When the gas-phase reaction Y(NEt2)3 → Y(NEt2)2 + NEt2 is calculated with PBE0-D3(BJ) (remark: not checked against measurements), the ΔH<sub>diss</sub>(298 K) of the bond is 345.9 kJ mol⁻¹ and the reaction entropy at 298 K and 1 bar is 216 J/(mol K).

We ran r2SCAN-D4//PBE0-D3(BJ) on the gas-phase reaction SiH2(AsH3) → SiH2 + AsH3 (remark: not checked against measurements; a species has a lower, rearranged form) and found that its ΔH<sub>diss</sub>(298 K) of the bond is 97.2 kJ mol⁻¹.

When the gas-phase reaction MoF5(SMe) → MoF5 + SMe is calculated with ωB97M(2)//PBE0-D3(BJ) (remark: not checked against measurements), the ΔH<sub>diss</sub>(298 K) of the bond is 138.8 kJ mol⁻¹.

When the gas-phase reaction SiCl3I → SiCl3 + I is calculated with CCSD(T)//PBE0-D3(BJ), the ΔH<sub>diss</sub>(298 K) of the bond is 300.1 kJ mol⁻¹.

We ran ωB97M(2)//PBE0-D3(BJ) on the gas-phase reaction Zn(SiCl3)Cl → ZnCl + SiCl3 and found that its ΔH<sub>diss</sub>(298 K) of the bond is 300.7 kJ mol⁻¹.

When the gas-phase reaction GeH3(CF3) → GeH3 + CF3 is calculated with r2SCAN-D4//PBE0-D3(BJ), the ΔH<sub>diss</sub>(298 K) of the bond is 294.2 kJ mol⁻¹.

When the gas-phase reaction ZnCl2(SMe2) → ZnCl2 + Me2S is calculated with PBE0-D3(BJ) (remark: not checked against measurements), the ΔH<sub>diss</sub>(298 K) of the bond is 76.2 kJ mol⁻¹ and the reaction entropy at 298 K and 1 bar is 126 J/(mol K).

We ran r2SCAN-D4//PBE0-D3(BJ) on the gas-phase reaction ZnCl(OAc) → ZnCl + OAc (remark: not checked against measurements) and found that its ΔH<sub>diss</sub>(298 K) of the bond is 390.4 kJ mol⁻¹.

We ran r2SCAN-D4//PBE0-D3(BJ) on the gas-phase reaction Ge(iPr-fmd)2 → Ge(iPr-fmd) + iPr-fmd (iPr-fmd: N,N'-diisopropylformamidinato) (remark: not checked against measurements) and found that its ΔH<sub>diss</sub>(298 K) of the bond is 278.5 kJ mol⁻¹.

When the gas-phase reaction YCp2Et → YCp2 + Et is calculated with ωB97M(2)//PBE0-D3(BJ) (remark: not checked against measurements), the ΔH<sub>diss</sub>(298 K) of the bond is 275.3 kJ mol⁻¹.

We ran PBE0-D3(BJ) on the gas-phase reaction Ga(OtBu)3 → Ga(OtBu)2 + OtBu (remark: not checked against measurements) and found that its ΔH<sub>diss</sub>(298 K) of the bond is 360.4 kJ mol⁻¹ and its reaction entropy at 298 K and 1 bar is 211 J/(mol K).

When the gas-phase reaction GeMe3(OiPr) → GeMe3 + OiPr is calculated with ωB97M(2)//PBE0-D3(BJ) (remark: not checked against measurements), the ΔH<sub>diss</sub>(298 K) of the bond is 404.8 kJ mol⁻¹.

When the gas-phase reaction ZnMePh → ZnMe + Ph is calculated with PBE0-D3(BJ) (remark: not checked against measurements), the ΔH<sub>diss</sub>(298 K) of the bond is 330.9 kJ mol⁻¹ and the reaction entropy at 298 K and 1 bar is 167 J/(mol K).

When the gas-phase reaction GaF2Cl → GaF2 + Cl is calculated with r2SCAN-D4//PBE0-D3(BJ) (remark: not checked against measurements), the ΔH<sub>diss</sub>(298 K) of the bond is 396.2 kJ mol⁻¹.

When the gas-phase reaction SnMe2(NMe2)2 → SnMe2(NMe2) + NMe2 is calculated with r2SCAN-D4//PBE0-D3(BJ) (remark: not checked against measurements), the ΔH<sub>diss</sub>(298 K) of the bond is 214.5 kJ mol⁻¹.

When the gas-phase reaction MoCl5(OMe2) → MoCl5 + Me2O is calculated with CCSD(T)//PBE0-D3(BJ), the ΔH<sub>diss</sub>(298 K) of the bond is 66.8 kJ mol⁻¹.